Simulation summary

In2SSe2 in C2/m, #12 | TM | calculated band gap: 1.39 eV
LiNiPO4 in Cmcm, #63, substitutional germanium impurity at the phosphorus site, on 1 of 6 sublattice sites | mBEEF (remark: doubtful: it includes the strain energy of another functional's geometry) | substitution energy: 4.81 eV
IrIn5 in I4/mcm, #140, neutral missing iridium atom, Ir-rich limit, 24-atom supercell | DFT-LDA (remark: doubtful: it includes the strain energy of another functional's geometry) | defect formation energy: 1.03 eV
L12 AuCu3 in Pm-3m, Fe substituting for Cu, 1 in 24 | r²SCAN | substitution energy: 0.64 eV